Computed values

Within r2SCAN+rVV10, harmonic, AgCuIn2Te4 in I-42m (element: Cu) is found to have a square root of the one-axis MSD of copper atoms at 298 K from vdW-corrected r²SCAN of 0.146 Å.